Computed values

Task: estimate the HSE06 result for K$_{2}$PbCdSe$_{4}$ in I$\bar{4}$2m.
Answer: calculated E$_{g}$^dir 2.03 eV

Q: What does r²SCAN+rVV10 give for selenium trioxide in R$\bar{3}$?
A: The net magnetic moment μ is 0.00 μB/atom.

Q: What does r²SCAN give for Sr8Fe8O23 in I4/mmm?
A: The density ρ is 5.54 g cm⁻³, the energy above the convex hull of competing phases is 2 meV per atom, the cohesive energy (E$_{coh}$) is 5.31 eV/atom and the N(E$_{F}$) is 0.08 per eV per atom.

Task: estimate the r²SCAN result for a neutral Nb vacancy in SrNb3Cl3F6 in C2/m (Nb-rich).
Answer: defect formation energy 2.95 eV

Task: estimate the r²SCAN result for Al$_{3}$F$_{11}$ in I4$_{1}$/amd.
Answer: cell volume per atom 12.1 A^3/atom

Q: What does BEEF-vdW give for interstitial H in Ir2BeSi in Fm-3m?
A: The binding energy for single-H insertion is -2.02 eV, the relaxation volume Ω$_{rel}$ of an interstitial hydrogen atom is 5.1 Å3 and the change in total magnetization of the cell upon insertion of one H atom is 0.00 μB.

Q: What does r²SCAN give for TiSi$_{2}$O$_{6}$ in C2?
A: The calculated E$_{g}$^dir is 4.86 eV.

Q: What does HSEsol give for Li$_{2}$Pb$_{3}$Cl$_{8}$ in C2/m?
A: The ΔE$_{f}$ is -1.41 eV/atom.

Task: estimate the HSE06 result for kyanite-type Al$_{2}$GeO$_{5}$.
Answer: calculated VBM–CBM gap 6.08 eV

Q: What does r²SCAN give for Nd$_{5}$NiBi$_{2}$ in Pbam?
A: The ΔE$_{f}$ is -0.71 eV/atom.

Q: What does r²SCAN give for La$_{12}$NiBi$_{6}$Se$_{5}$ in C2/m?
A: The cell volume per atom is 32.5 A^3/atom.

Task: estimate the r²SCAN result for AgAu$_{6}$Sc$_{7}$O$_{14}$ in P$\bar{1}$.
Answer: ΔE$_{f}$ -2.45 eV/atom

Task: estimate the r²SCAN result for LaGaSe$_{3}$ in Pnma.
Answer: bulk modulus B 69 GPa

Q: What does r²SCAN+rVV10 give for Cs2RbBi2Ta3O12 in Cm?
A: The density ρ is 6.31 g cm⁻³ and the cohesive energy (E$_{coh}$) is 5.78 eV/atom.

Q: What does r²SCAN+rVV10 give for BaAg$_{2}$SiTe$_{4}$ in I222?
A: The ΔE$_{f}$ is -0.61 eV/atom.

Q: What does r²SCAN give for Hf15IO32 in P1?
A: The density ρ is 9.82 g cm⁻³ and the cohesive energy (E$_{coh}$) is 7.45 eV/atom.

Q: What does HSE06 give for GaAlW$_{3}$O$_{12}$ in P2$_{1}$3?
A: The calculated VBM–CBM gap is 6.15 eV.

Task: estimate the HSE06 result for KZr$_{2}$N$_{3}$ in I4/mmm.
Answer: calculated VBM–CBM gap 2.17 eV

Q: What does r²SCAN give for Ba$_{2}$Sr$_{2}$HfZr$_{3}$O$_{12}$ in P2$_{1}$?
A: The density ρ is 6.34 g cm⁻³, the energy above the convex hull of competing phases is 11 meV per atom and the cohesive energy (E$_{coh}$) is 6.86 eV/atom.

Task: estimate the r²SCAN result for a Ga$_{12}$O$_{17}$(100) slab in P$\bar{1}$.
Answer: NH$_{3}$ adsorption energy (ΔE$_{ads}$) at a cationic metal or metalloid center -1.25 eV

Task: estimate the r²SCAN result for a LaNi$_{2}$Si$_{2}$(105) slab in I4/mmm (spin-restricted).
Answer: surface formation energy 1.38 J/m²

Task: estimate the r²SCAN result for sillenite Bi$_{12}$ZnO$_{20}$.
Answer: density ρ 9.36 g cm⁻³, energy above the convex hull of competing phases 58 meV per atom, cohesive energy (E$_{coh}$) 3.81 eV/atom and N(E$_{F}$) 0.52 per eV per atom

Q: What does r²SCAN give for Sc$_{10}$MgZr$_{5}$Ru$_{10}$Ag$_{9}$ in I4?
A: The ΔE$_{f}$ is -0.52 eV/atom.

Q: What does r²SCAN+U+rVV10 give for a NaNi$_{2}$CoO$_{6}$(001) slab in C2/m (spin-restricted) (remark: may be polar)?
A: The surface formation energy is 1.15 J/m².

Task: estimate the r²SCAN result for MgSi2O5 in Pbcn.
Answer: cell volume per atom 11.0 A^3/atom

Q: What does r²SCAN give for Ta$_{3}$BeB$_{5}$ in P$\bar{6}$2m?
A: The cell volume per atom is 9.3 A^3/atom.

Q: What does r²SCAN+rVV10 give for NaAgAl$_{2}$O$_{4}$ in Pc?
A: The density ρ is 4.16 g cm⁻³, the energy above the convex hull of competing phases is 56 meV per atom and the cohesive energy (E$_{coh}$) is 5.38 eV/atom.

Q: What does r²SCAN give for Mo$_{8}$Si$_{15}$P in P4mm?
A: The calculated VBM–CBM gap is 0.00 eV.

Task: estimate the r²SCAN result for ScPt$_{5}$ in Cmmm.
Answer: ΔE$_{f}$ -0.75 eV/atom

Q: What does a fit to the RPA's screening (on r²SCAN's bands) give for Rb$_{2}$HfO$_{2}$F$_{2}$ in I4/mmm?
A: The inverse screening length is 1.37 Å⁻¹.

Task: estimate the r²SCAN result for Ba2Sc2O5 in Pbcm.
Answer: net magnetic moment μ 0.00 μB/atom

Task: estimate the r²SCAN+rVV10 result for Mg$_{2}$Al$_{2}$S$_{5}$ in P$\bar{3}$m1.
Answer: ΔE$_{f}$ -1.45 eV/atom